First-principles data

At the GGA-PBEsol level, Au3Zn (#123) shows a bulk modulus B of 162 GPa.
According to rVV10, LiSe8 (P-1) has a bulk modulus B of 20 GPa.
At the SevenNet-0 (machine-learned potential) level, MgHg2Zn3S6 (#8) shows a bulk modulus B of 56 GPa.
At the PET-MAD-S 1.6+D3(BJ) (machine-learned potential) level, CsRbKSb (F-43m) shows a bulk modulus B of 15 GPa.
According to PBEsol+D3(BJ)-ATM, ordered Cd0.25Zn0.75S0.75Se0.25 (#25) has a bulk modulus B of 75 GPa.
At the PET-OMat-S (machine-learned potential) level, Hf2GaP (#63) shows a bulk modulus B of 130 GPa.
According to DFT-LDA, ordered AlP0.25As0.5Sb0.25 (#111) has a bulk modulus B of 73 GPa.
According to HSEsol, ordered AgInSe0.5Te1.5 (#5) has a bulk modulus B of 48 GPa.